Calculated properties

WSeS (P-6m2), carriers: holes | a model fitted to full electron-phonon transport (PBEsol, on bands fitted to HSE06's) | p-type PF_max (averaged over directions, model fitted to full electron-phonon matrix elements) 29 μW/(cm K²)
GaSiAsSe (No. 164) | a model fitted to full electron-phonon transport (PBEsol, on bands fitted to HSE06's) | p-type PF_max (averaged over directions, model fitted to full electron-phonon matrix elements) 11 μW/(cm K²)
AgSe (No. 205), carriers: holes | a model fitted to full electron-phonon transport (PBEsol, on bands fitted to HSE06's, with spin-orbit coupling) | p-type PF_max (averaged over directions, model fitted to full electron-phonon matrix elements) 6.3 μW/(cm K²)
2H-silicon carbide, carriers: both | a model fitted to full electron-phonon transport (PBEsol, on bands fitted to HSE06's, with spin-orbit coupling) | p-type PF_max (averaged over directions, model fitted to full electron-phonon matrix elements) 41 μW/(cm K²)
2H-molybdenum diselenide (No. 194) | a model fitted to full electron-phonon transport (PBEsol, on bands fitted to HSE06's) | p-type PF_max (averaged over directions, model fitted to full electron-phonon matrix elements) 16 μW/(cm K²)
MgAgAs-type LuNiSb, carriers: holes | a model fitted to full electron-phonon transport (PBEsol, on bands fitted to HSE06's, with spin-orbit coupling) | p-type PF_max (averaged over directions, model fitted to full electron-phonon matrix elements) 49 μW/(cm K²)
RuOsSi4 (Cmce), carriers: holes | a model fitted to full electron-phonon transport (PBEsol, on bands fitted to HSE06's) | p-type PF_max (averaged over directions, model fitted to full electron-phonon matrix elements) 12 μW/(cm K²)
MgHfN2 (R-3m), carriers: holes | a model fitted to full electron-phonon transport (PBEsol, on bands fitted to HSE06's, with spin-orbit coupling) | p-type PF_max (averaged over directions, model fitted to full electron-phonon matrix elements) 15 μW/(cm K²)
tetragonal TmAgTe₂, carriers: holes | a model fitted to full electron-phonon transport (PBEsol, on bands fitted to HSE06's) | p-type PF_max (averaged over directions, model fitted to full electron-phonon matrix elements) 6.4 μW/(cm K²)
chalcopyrite copper gallium disulfide, carriers: both | a model fitted to full electron-phonon transport (PBEsol, on bands fitted to HSE06's, with spin-orbit coupling) | p-type PF_max (averaged over directions, model fitted to full electron-phonon matrix elements) 12 μW/(cm K²)
Ga₂AlP₃ (No. 186), carriers: holes | a model fitted to full electron-phonon transport (PBEsol, on bands fitted to HSE06's, with spin-orbit coupling) | p-type PF_max (averaged over directions, model fitted to full electron-phonon matrix elements) 16 μW/(cm K²)
ZrBr2 (P63/mmc), carriers: holes | a model fitted to full electron-phonon transport (PBEsol, on bands fitted to HSE06's, with spin-orbit coupling) | p-type PF_max (averaged over directions, model fitted to full electron-phonon matrix elements) 130 μW/(cm K²)
As4S3 (P21/m), carriers: holes | a model fitted to full electron-phonon transport (PBEsol, on bands fitted to HSE06's, with spin-orbit coupling) | p-type PF_max (averaged over directions, model fitted to full electron-phonon matrix elements) 3.9 μW/(cm K²)
WMoTe₂Se₂ (No. 187), carriers: holes | a model fitted to full electron-phonon transport (PBEsol, on bands fitted to HSE06's, with spin-orbit coupling) | p-type PF_max (averaged over directions, model fitted to full electron-phonon matrix elements) 23 μW/(cm K²)
InAl2Sb3 (P3m1), carriers: holes | a model fitted to full electron-phonon transport (PBEsol, on bands fitted to HSE06's, with spin-orbit coupling) | p-type PF_max (averaged over directions, model fitted to full electron-phonon matrix elements) 16 μW/(cm K²)
LiNbTcBi (F-43m), carriers: holes | a model fitted to full electron-phonon transport (PBEsol, on bands fitted to HSE06's, with spin-orbit coupling) | p-type PF_max (averaged over directions, model fitted to full electron-phonon matrix elements) 46 μW/(cm K²)
LiAlSi₃C₄ (No. 31), carriers: holes | a model fitted to full electron-phonon transport (PBEsol, on bands fitted to HSE06's) | p-type PF_max (averaged over directions, model fitted to full electron-phonon matrix elements) 27 μW/(cm K²)
Y₂SeS₂ (No. 164), carriers: holes | a model fitted to full electron-phonon transport (PBEsol, on bands fitted to HSE06's) | p-type PF_max (averaged over directions, model fitted to full electron-phonon matrix elements) 2.4 μW/(cm K²)
ZnBe₃Se₄ (No. 156), carriers: holes | a model fitted to full electron-phonon transport (PBEsol, on bands fitted to HSE06's, with spin-orbit coupling) | p-type PF_max (averaged over directions, model fitted to full electron-phonon matrix elements) 6.8 μW/(cm K²)
Cd₂AsI (No. 122), carriers: holes | a model fitted to full electron-phonon transport (PBEsol, on bands fitted to HSE06's, with spin-orbit coupling) | p-type PF_max (averaged over directions, model fitted to full electron-phonon matrix elements) 3.5 μW/(cm K²)
Cu₂ZnHfTe₄ (No. 111), carriers: holes | a model fitted to full electron-phonon transport (PBEsol, on bands fitted to HSE06's, with spin-orbit coupling) | p-type PF_max (averaged over directions, model fitted to full electron-phonon matrix elements) 14 μW/(cm K²)
ScNiAs (No. 216), carriers: holes | a model fitted to full electron-phonon transport (PBEsol, on bands fitted to HSE06's, with spin-orbit coupling) | p-type PF_max (averaged over directions, model fitted to full electron-phonon matrix elements) 36 μW/(cm K²)
GaSbSe (No. 62), carriers: holes | a model fitted to full electron-phonon transport (PBEsol, on bands fitted to HSE06's, with spin-orbit coupling) (remark: not converged) | p-type PF_max (averaged over directions, model fitted to full electron-phonon matrix elements) 15 μW/(cm K²)
β-silver(I) iodide (No. 186) | a model fitted to full electron-phonon transport (PBEsol, on bands fitted to HSE06's, with spin-orbit coupling) | p-type PF_max (averaged over directions, model fitted to full electron-phonon matrix elements) 11 μW/(cm K²) | optimized power factor S²σ for electron doping (directional mean, model calibrated on full matrix elements) 6.0 μW/(cm K²)
tungsten telluride (No. 194), carriers: holes | a model fitted to full electron-phonon transport (PBEsol, on bands fitted to HSE06's, with spin-orbit coupling) | p-type PF_max (averaged over directions, model fitted to full electron-phonon matrix elements) 46 μW/(cm K²)
zinc-blende BP (F-43m), carriers: both | a model fitted to full electron-phonon transport (PBEsol, on bands fitted to HSE06's, with spin-orbit coupling) | p-type PF_max (averaged over directions, model fitted to full electron-phonon matrix elements) 120 μW/(cm K²)
Be₄Te₃S (No. 121), carriers: holes | a model fitted to full electron-phonon transport (PBEsol, on bands fitted to HSE06's, with spin-orbit coupling) | p-type PF_max (averaged over directions, model fitted to full electron-phonon matrix elements) 22 μW/(cm K²)
barium diselenide (No. 15) | a model fitted to full electron-phonon transport (PBEsol, on bands fitted to HSE06's, with spin-orbit coupling) | p-type PF_max (averaged over directions, model fitted to full electron-phonon matrix elements) 4.2 μW/(cm K²)
TiOS (No. 198), carriers: holes | a model fitted to full electron-phonon transport (PBEsol, on bands fitted to HSE06's, with spin-orbit coupling) | p-type PF_max (averaged over directions, model fitted to full electron-phonon matrix elements) 13 μW/(cm K²)
Rb₂Sn₂O₃ (No. 59) | a model fitted to full electron-phonon transport (PBEsol, on bands fitted to HSE06's) | p-type PF_max (averaged over directions, model fitted to full electron-phonon matrix elements) 3.1 μW/(cm K²)
CsPrS₂ (No. 166) | a model fitted to full electron-phonon transport (PBEsol, on bands fitted to HSE06's) | p-type PF_max (averaged over directions, model fitted to full electron-phonon matrix elements) 4.4 μW/(cm K²) | optimized power factor S²σ for electron doping (directional mean, model calibrated on full matrix elements) 7.9 μW/(cm K²)
WMoTe4 (P-6m2), carriers: holes | a model fitted to full electron-phonon transport (PBEsol, on bands fitted to HSE06's, with spin-orbit coupling) | p-type PF_max (averaged over directions, model fitted to full electron-phonon matrix elements) 26 μW/(cm K²)